Computed values

- γ′-NbCo$_{3}$: SevenNet-l3i5 (machine-learned potential) heat of formation -0.17 eV/atom [experiment: NbCo3 (phase not stated): formation enthalpy = -14.1 kcal/mol (298 K)]